Computed values

With HSE03, we obtain for VHfO4 in No. 4 a magnetic moment of 0.17 μB/atom.

With mBJ, we obtain for MnSnO4 in Cmmm a magnetic moment of 0.50 μB/atom.

Calculations on AgCr2Te4 in No. 227 (under biaxial strain of -0.5% in the (001) plane) with DFT (PBEsol) yield a magnetic moment of 0.78 μB/atom.

With PBE+U, we obtain for CoNaKF5 in No. 12 a magnetic moment of 0.00 μB/atom.

With DFT (r2SCAN), we obtain for K3B2V3O12 in No. 189 a magnetic moment of 0.00 μB/atom.

Calculations on NiPtCo6 in No. 187 with DFT (PBEsol) (remark: doubtful: the cell isn't fully relaxed) yield a magnetic moment of 1.36 μB/atom.

With DFT (r2SCAN), we obtain for PdNd2O4 in No. 139 a magnetic moment of 0.88 μB/atom.

With DFT (r2SCAN), we obtain for CrPdOSe in Pm a magnetic moment of 0.00 μB/atom.